HSE06 predicts that LiZn2GaS4 (I-42m) has an a of 5.478 Å, a lattice parameter c of 10.61 Å, a ρ of 3.500 g/cc, an average nearest-neighbor distance of 2.316 Å, a shortest bond length from S to its first coordination sphere of 2.283 Å and a distance from sulfur to the furthest atom in its first coordination sphere of 2.403 Å. HSE06 gives CsOsBr6 (R-3m) (P = 1 GPa) an a of 7.140 Å, a lattice parameter c of 19.30 Å, a ρ of 4.692 g/cc and an average nearest-neighbor distance of 2.645 Å. PBEsol predicts that Fe6AlGaB (P-6) (FM) has an a of 6.352 Å, a lattice parameter c of 2.824 Å, a ρ of 7.447 g/cc and an average nearest-neighbor distance of 2.245 Å. PBE+U predicts that Tl3VF7 (Cm) has an a of 8.814 Å, a unit cell dimension b of 8.420 Å, a lattice parameter c of 7.087 Å and a cell angle beta (conventional cell) of 120.8 degrees. r2SCAN predicts that TiTa5Ge3 (R3) has an a of 5.731 Å, a lattice parameter c of 17.02 Å, a ρ of 12.04 g/cc, an average nearest-neighbor distance of 2.610 Å, a shortest bond length from Ti to its first coordination sphere of 2.594 Å and a distance from titanium to the furthest atom in its first coordination sphere of 2.846 Å. r2SCAN predicts that YIrGe2 (Cmcm) has an a of 4.162 Å, a unit cell dimension b of 16.91 Å, a lattice parameter c of 4.399 Å, a ρ of 9.148 g/cc, an average nearest-neighbor distance of 2.584 Å and a shortest bond length from Y to its first coordination sphere of 3.118 Å. HSE06+D3 predicts that ordered GaTe0.125Se0.5S0.375 (P3m1) has an a of 3.736 Å, a lattice parameter c of 32.52 Å, a ρ of 4.638 g/cc, an average nearest-neighbor distance of 2.428 Å, a shortest bond length from Te to its first coordination sphere of 2.577 Å and a distance from tellurium to the furthest atom in its first coordination sphere of 2.577 Å. r2SCAN predicts that LaLuAsBi (R3m) has an a of 4.357 Å, a lattice parameter c of 21.55 Å, a ρ of 8.403 g/cc, an average nearest-neighbor distance of 3.014 Å, a shortest bond length from Bi to its first coordination sphere of 3.095 Å and a distance from bismuth to the furthest atom in its first coordination sphere of 3.270 Å. r2SCAN predicts that TaNbV2C3 (R3m) has an a of 3.035 Å, a lattice parameter c of 29.18 Å, a ρ of 8.813 g/cc and an average nearest-neighbor distance of 2.108 Å. r2SCAN gives TaNb2CN2 (P-3m1) an a of 3.127 Å, a lattice parameter c of 7.747 Å, a ρ of 10.30 g/cc and an average nearest-neighbor distance of 2.187 Å. PBEsol predicts that Mn2Ge (P63/mmc) (uniaxial strain ε = -2% along [0001]) has an a of 4.122 Å, a lattice parameter c of 4.887 Å, a ρ of 8.428 g/cc, an average nearest-neighbor distance of 2.401 Å, a shortest bond length from Ge to its first coordination sphere of 2.380 Å and a distance from germanium to the furthest atom in its first coordination sphere of 2.675 Å. r2SCAN predicts that CaNiSn (P4/nmm) (uniaxial strain ε = -1% along [001]) has an a of 4.460 Å, a lattice parameter c of 6.736 Å, a ρ of 5.391 g/cc, an average nearest-neighbor distance of 2.740 Å, a shortest bond length from Ca to its first coordination sphere of 3.060 Å and a distance from calcium to the furthest atom in its first coordination sphere of 3.391 Å. r2SCAN gives NaAgC2N2 (R-3m) an a of 3.602 Å, a lattice parameter c of 27.31 Å, a ρ of 2.969 g/cc and an average nearest-neighbor distance of 1.529 Å. r2SCAN gives ordered Ba0.75Sr0.25PdTe (C2) an a of 6.533 Å, a unit cell dimension b of 16.32 Å, a lattice parameter c of 6.534 Å, a ρ of 6.845 g/cc, an average nearest-neighbor distance of 2.961 Å and a cell angle beta (conventional cell) of 90.28 degrees. PBEsol predicts that Cu5Ge (R32) has an a of 4.440 Å, a lattice parameter c of 12.52 Å, a ρ of 9.100 g/cc and an average nearest-neighbor distance of 2.553 Å. r2SCAN predicts that ordered In0.25Ga0.25Al0.5P0.5Sb0.25As0.25 (Cm) (ε_biax = -3% in the (010) plane) has an a of 14.76 Å, a unit cell dimension b of 4.157 Å, a lattice parameter c of 6.873 Å, a ρ of 4.415 g/cc, an average nearest-neighbor distance of 2.432 Å and a shortest bond length from Ga to its first coordination sphere of 2.441 Å.